Calculations on GePtSi2Sr (space group I4mm) with DFT-r2SCAN yield a real part of the dielectric function at 633 nm of 0.84 and an Im(ε) at 633 nm of 11.

With DFT-r2SCAN, we obtain for HgInSr3 (space group Cmcm) a real part of the dielectric function at 633 nm of -8.3 and an Im(ε) at 633 nm of 8.4.